DFT results

clean Mo(110), Si atom (in C8H20N2Si; bonded to H and 2 N, and to 2 Mo of the surface) of reacted SiH2(NEt2)2 (split into C8H21N2Si (on Mo) and H (on Mo)), surface coverage 0.65 nm⁻² by r²SCAN ΔSCF on r²SCAN+rVV10 geometries (remark: not checked against measurements; other products may be lower) => core-level Si 2p3/2 binding-energy shift (relative to Si bonded to 2 H and 2 N in gaseous SiH2(NEt2)2, after adding the adsorbate-free surface's work function) -0.91 eV, initial-state part of the Si 2p3/2 shift (relative to Si bonded to 2 H and 2 N in gaseous SiH2(NEt2)2, after adding the adsorbate-free surface's work function) 1.86 eV, final-state (screening) part of the Si 2p3/2 shift (relative to Si bonded to 2 H and 2 N in gaseous SiH2(NEt2)2, after adding the adsorbate-free surface's work function) -2.77 eV
bare AlN(10-10) surface, Si atom (bonded to H and 3 Cl, and to N of the surface) of intact adsorbed SiHCl3, surface coverage 1.08 nm⁻² by r²SCAN ΔSCF on r²SCAN+rVV10 geometries (remark: not checked against measurements; partly dissociated, with a bond stretched by over 18%; at best metastable, as a reacted form is lower) => core-level Si 2p3/2 binding-energy shift (relative to Si bonded to H and 3 Cl in gaseous SiHCl3) -1.57 eV, initial-state part of the Si 2p3/2 shift (relative to Si bonded to H and 3 Cl in gaseous SiHCl3) 0.03 eV, final-state (screening) part of the Si 2p3/2 shift (relative to Si bonded to H and 3 Cl in gaseous SiHCl3) -1.60 eV
bare TiN(100) surface, Si atom (bonded to 4 O, and to N of the surface) of intact adsorbed Si(OEt)4, surface coverage 0.86 nm⁻² by RPBE ΔSCF on r²SCAN+rVV10 geometries (remark: not checked against measurements; the hole is probably overscreened in this small cell) => core-level Si 2p3/2 binding-energy shift (relative to Si bonded to 4 O in gaseous Si(OEt)4, after adding the adsorbate-free surface's work function) -1.77 eV
hydroxylated α-cristobalite SiO2(101) (single silanols, 4.9 OH/nm²), Si atom (in a molecule with no bond to the surface; bonded to N and 3 C) of intact adsorbed SiMe3(NH2), surface coverage 0.61 nm⁻² by HSE06 ΔSCF on r²SCAN+rVV10 geometries (remark: not checked against measurements) => core-level Si 2p3/2 binding-energy shift (relative to Si bonded to N and 3 C in gaseous SiMe3(NH2)) 0.09 eV
bare Ir(111), Si atom (bonded to 2 C and 2 Cl) of intact adsorbed SiMe2Cl2, coverage 0.98 per nm² by r²SCAN ΔSCF on r²SCAN+rVV10 geometries (remark: not checked against measurements; at best metastable, as a reacted form is lower) => core-level Si 2p3/2 binding-energy shift (relative to Si bonded to 2 C and 2 Cl in gaseous SiMe2Cl2, after adding the adsorbate-free surface's work function) -0.79 eV, initial-state part of the Si 2p3/2 shift (relative to Si bonded to 2 C and 2 Cl in gaseous SiMe2Cl2, after adding the adsorbate-free surface's work function) 1.03 eV, final-state (screening) part of the Si 2p3/2 shift (relative to Si bonded to 2 C and 2 Cl in gaseous SiMe2Cl2, after adding the adsorbate-free surface's work function) -1.82 eV
clean W(110), Si atom (bonded to 4 Cl) of intact adsorbed SiCl4, surface coverage 0.88 nm⁻² by r²SCAN ΔSCF on r²SCAN+rVV10 geometries (remark: not checked against measurements; at best metastable, as a reacted form is lower) => core-level Si 2p3/2 binding-energy shift (relative to Si bonded to 4 Cl in gaseous SiCl4, after adding the adsorbate-free surface's work function) -2.00 eV, initial-state part of the Si 2p3/2 shift (relative to Si bonded to 4 Cl in gaseous SiCl4, after adding the adsorbate-free surface's work function) 1.29 eV, final-state (screening) part of the Si 2p3/2 shift (relative to Si bonded to 4 Cl in gaseous SiCl4, after adding the adsorbate-free surface's work function) -3.29 eV
clean Al(111), Si atom (bonded to 3 H and N) of intact adsorbed SiH3(NMe2), surface coverage 0.91 nm⁻² by PBEsol ΔSCF on r²SCAN+rVV10 geometries (remark: not checked against measurements) => core-level Si 2p3/2 binding-energy shift (relative to Si bonded to 3 H and N in gaseous SiH3(NMe2), after adding the adsorbate-free surface's work function) -0.93 eV
bare β-Ga2O3 (010) surface, Si atom (in Cl4Si2; bonded to 2 Cl and Si, and to O of the surface; Si-Cl 2.05 to 2.09 Å, Si-Si 2.36 Å, Si-surface O 1.64 Å) of reacted Si2Cl6 (split into Cl4Si2 (on O) and 2 × Cl (on Ga)), surface coverage 0.73 nm⁻² by r²SCAN ΔSCF on r²SCAN+rVV10 geometries (remark: not checked against measurements; the surface is metastable, as it has a lower form; other products may be lower) => core-level Si 2p3/2 binding-energy shift (relative to Si bonded to 3 Cl and Si in gaseous Si2Cl6) -1.44 eV, initial-state part of the Si 2p3/2 shift (relative to Si bonded to 3 Cl and Si in gaseous Si2Cl6) -0.54 eV, final-state (screening) part of the Si 2p3/2 shift (relative to Si bonded to 3 Cl and Si in gaseous Si2Cl6) -0.90 eV